Calculated properties

At the PBE level, delafossite CuScO2 (space group No. 166) (6 GPa) (remark: doubtful) shows a mean distance from the Sc site to its 2 nearest neighbours of 1.960 Å.